Calculated properties

Within HSE06, the point defect Ni_i in argutite (germania) (remark: this charge state isn't settled) is found to have a distance between Ni and its nearest neighbor O in the +3 charge state of 1.75 Å, a distance between Ni and its nearest neighbor O in the +2 charge state of 1.85 Å and a distance between Ni and its nearest neighbor O in the +1 charge state of 1.82 Å.
The point defect Ni_Zr in zirconium dioxide (No. 137) was studied in DD-RSH-CAM, where its distance between Ni and its nearest neighbor O in the +1 charge state equals 1.86 Å and its off-center distance of the Ni dopant, charge state +1 equals 0.26 Å.
Within r2SCAN, the point defect Ni_i in cubic dysprosia is found to have a distance between Ni and its nearest neighbor O in the +4 charge state of 1.95 Å, a distance between Ni and its nearest neighbor O in the +3 charge state of 1.95 Å, a distance between Ni and its nearest neighbor O in the +2 charge state of 2.16 Å and a distance between Ni and its nearest neighbor O in the 0 charge state of 1.81 Å.